- CsRbSn2Br6 [R32]: LDA electron effective mass m* 0.21 m0